Simulation summary

Calculations on CuInCl4 (I-4) with r2SCAN+rVV10 yield an energy separation ΔE to the next valence band of 0.00 eV.
With r2SCAN, we obtain for orthorhombic La3CO2 (Immm) a La–O nearest-neighbor distance of 2.60 Å and a La–C nearest-neighbor distance of 2.63 Å.
With r2SCAN, we obtain for hexagonal Ti5Zn (P-62m) an intraband plasma frequency of 1.46 eV, a Fermi-surface rms average of vF of 1.79 ×10⁵ m/s, a ρ0 × λ of 44.1 ×10⁻¹⁶ Ω m², a lowest free-carrier plasma energy of 1.23 eV, a largest principal value of ωp of 1.85 eV and a resistivity scaling figure of merit ρλ for the best axis of 29.4 ×10⁻¹⁶ Ω m².
With HSE06, we obtain for La2Rh2Ge (C2/c) a calculated Eg of 0.0 eV.
Calculations on Cs2LaGdS4 (P-3m1) with r2SCAN+rVV10 yield a Weiss temperature θW of -13 K.
With r2SCAN, we obtain for orthorhombic PdInGa2 (Cmcm) a width of the hyperbolic region of 0.00 eV and a mean interband ε″ (800–2500 nm) of 53.
With r2SCAN+U, we obtain for monoclinic MgMn4Ta4Nb4O24 (P2) a valence-band separation Ev1 − Ev2 within the VBM spin channel of 0.02 eV.
With r2SCAN, we obtain for tetragonal FrSr2Nb3O10 (P4/mmm) a formation energy of -3.1 eV per atom.
With r2SCAN, we obtain for tetragonal Sr2LaAl2O7 (I4/mmm) a La 5d orbital occupancy per atom of 1.1, an occupied La 5d band center relative to the Fermi level of -2.59 eV, a La 4f orbital occupancy per atom of 0.2, an occupied La 4f band center relative to the Fermi level of -1.59 eV, an Al 3p orbital occupancy per atom of 0.6 and an occupied Al 3p band center relative to the Fermi level of -3.60 eV.
Calculations on tetragonal La2IrPd3Ge4 (P4mm) with r2SCAN yield an intraband plasma frequency of 4.07 eV, a Fermi-surface rms average of vF of 4.79 ×10⁵ m/s, a ρ0 × λ of 15.2 ×10⁻¹⁶ Ω m², a lowest free-carrier plasma energy of 2.21 eV, a largest principal value of ωp of 4.73 eV and a resistivity scaling figure of merit ρλ for the best axis of 11.4 ×10⁻¹⁶ Ω m².
Calculations on Rb3LaSc2Se6 (C2/m) with r2SCAN+rVV10 yield a Vzz(La) of 6.19 ×10²¹ V/m², an EFG asymmetry parameter η at the La site of 0.08, a magnitude of e²qQ/h at the La site of 30.8 MHz, a max. NQR freq. (La) of 6.60 MHz, a Vzz(Sc) of 0.31 ×10²¹ V/m² and an EFG asymmetry parameter η at the Sc site of 0.27.
Calculations on Co5Zn2SiB2 (P4/mbm) with r2SCAN yield a free-carrier plasma energy without interband screening of 2.80 eV, a lowest unscreened intraband plasma energy over electric-field directions of 2.39 eV, an energy of the lowest plasmon mode of 17.85 eV, a LSPR quality factor −ε′/ε″ (λ = 633 nm) of 0.09, an opaque-surface solar absorptance α_sol of 46 % and a luminous transmittance T_lum for a 10 nm thin film of 32 %.
With r2SCAN+U, we obtain for Tl2Mn(H2P2O7)2·2H2O (P-1) a size of the spin moment per manganese atom with spin-orbit interaction included of 4.28 μB and a net spin magnetic moment including spin–orbit interaction of 5.00 μB per formula unit.
Calculations on cubic Mn5GaS8 (F-43m) with r2SCAN yield a Ga–S nearest-neighbor distance of 2.32 Å and a Mn–S nearest-neighbor distance of 2.35 Å.
With r2SCAN, we obtain for Sc2Au3Al (P-3m1) a compression modulus of 120 GPa.
Calculations on monoclinic BaAgAuSiTe4 (C2) with r2SCAN+rVV10 yield a Vzz(Ag) of -13.8 ×10²¹ V/m², an EFG asymmetry parameter η at the Ag site of 0.23, a Vzz(Ba) of 3.52 ×10²¹ V/m², an EFG asymmetry parameter η at the Ba site of 0.61, a magnitude of e²qQ/h at the Ba site of 20.1 MHz and a max. NQR freq. (Ba) of 10.6 MHz.
With HSE06, we obtain for monoclinic RaAmF5 (C2/c) a calculated Eg^dir of 3.84 eV.
Calculations on Cs3AuHCl (P21/m) with r2SCAN+rVV10 yield a Cs 5p orbital occupancy per atom of 6.0, a centroid of the occupied Cs 5p PDOS (E_VBM = 0) of -8.24 eV, an Au 5d orbital occupancy per atom of 10, a centroid of the occupied Au 5d PDOS (E_VBM = 0) of -2.09 eV, a H 1s orbital occupancy per atom of 1.6 and a centroid of the occupied H 1s PDOS (E_VBM = 0) of -0.14 eV.
With r2SCAN, we obtain for tetragonal Y6PdAl (I4/mmm) an yttrium 4d density of states at the Fermi energy per eV per yttrium atom of 0.74, a palladium 4d density of states at the Fermi energy per eV per palladium atom of 0.32 and an aluminum 3p density of states at the Fermi energy per eV per aluminum atom of 0.40.
Calculations on tetragonal Sc2Co (I4/mcm) with r2SCAN yield a mean net atomic charge of Sc from Bader analysis of 1.19 e and a mean net atomic charge of Co from Bader analysis of -2.38 e.
With r2SCAN+rVV10, we obtain for triclinic LiAu(IO3)4 (P-1) a hole effective mass at 16° from the a axis of 1.7 m0, a hole effective mass at 13° from the c axis of 1.9 m0 and a mh* (11° from b*) of 4.2 m0.
With r2SCAN, we obtain for orthorhombic Gd5Si4 (Pnma) a formation energy of -0.8 eV per atom.
Calculations on NbTeO5 (P1) with r2SCAN yield a formation energy of -1.9 eV per atom.
With r2SCAN+rVV10, we obtain for BaAgAuTe2 (Cmme) a calculated Eg^dir of 1.01 eV and a calculated band gap including spin-orbit coupling of 0.72 eV.